First-principles data

Formula, Symmetry, Functional, Remark, Result
FeRu4Si, P-6m2, r2SCAN, -, largest atomic moment 2.95 μB; magnetisation 0.00 T; size of the spin polarisation at Fermi level 0.00 %; lead of parallel spins over the best other order -158 meV per magnetic atom
BBe4C2N(01-12) surface, R-3m, r2SCAN, -, ionization potential 4.46 eV
AuHg2Rh3Y2, P-4m2, r2SCAN+rVV10, -, density 12.27 g/cm³; energy above competing phases 46 meV/atom; cohesive energy 4.49 eV/atom; states at Fermi level 0.33 per eV per atom
NdOSbV, P4/nmm, r2SCAN, 4f moments left out, largest atomic moment 1.89 μB; magnetisation 0.00 T; lead of parallel spins over the best other order -114.7 meV per magnetic atom
CrSSe3TiZn, P41, HSE06+D3, -, calculated least direct gap 1.34 eV; density 5.18 g/cm³
Cu2NiO4, C2/c, G₀W₀@HSE06, -, least direct gap within one spin by G0W0 from HSE06 1.77 eV; splitting of the conduction edge between the spins by G0W0 from HSE06 0.00 eV; band gap by G0W0 from HSE06 1.77 eV; splitting of the valence edge between the spins by G0W0 from HSE06 0.00 eV
Nd2O6TiV, P21/c, r2SCAN, 4f moments left out, net magnetic moment 0.00 μB per atom
BeCo2Ge(11-23) surface, P-6m2, r2SCAN, -, work function 4.56 eV
AlFeO6Rh2, Pmma, r2SCAN+U, -, density 6.25 g/cm³; energy above competing phases 10 meV/atom
CaF7NiY, P21, r2SCAN+U, -, formation energy -3.73 eV per atom
BaO4S, I-42m, r2SCAN, -, net magnetic moment 0.00 μB per atom
B5Mg2, C2/m, r2SCAN, -, net magnetic moment 0.00 μB per atom
FeIn2SSe3, R-3m, r2SCAN+rVV10, -, calculated least direct gap 0.25 eV
In4AlN5, P21, r2SCAN, -, net magnetic moment 0.00 μB per atom
Ba3CaGeN4, P212121, r2SCAN, -, formation energy -0.78 eV per atom
As2BaFe4O12, R3m, r2SCAN+U, -, density 4.72 g/cm³; energy above competing phases 71 meV/atom
GaO4Zr, I4/mcm, r2SCAN, -, formation energy -2.42 eV per atom
GaPa6Si, Fm-3m, r2SCAN, -, density 13.80 g/cm³; energy above competing phases 10 meV/atom; cohesive energy 5.97 eV/atom; states at Fermi level 1.89 per eV per atom
cubic CuLaO3, -, HSE06, -, largest atomic moment 0.98 μB; magnetisation 0.00 T
N5TiZr3, Cmcm, r2SCAN, -, formation energy -1.82 eV per atom
C2Nb7, C2/m, r2SCAN, -, volume 15.5 Å³ per atom
Hg2PoTe, Pbam, r2SCAN+rVV10, -, calculated least direct gap 0.33 eV
Bi2Sb2Se5Te, P-1, r2SCAN+rVV10, -, calculated excess of a free layer's least direct gap over its band gap 0.01 eV; depth of a free layer's highest filled level below the vacuum's 5.72 eV; step in the vacuum level across a free layer 0.00 eV; calculated excess of a free layer's band gap over the crystal's 0.54 eV; net moment of a free layer 0 μB per nm²
WMo3O8, C2/m, r2SCAN+U, -, formation energy -2.08 eV per atom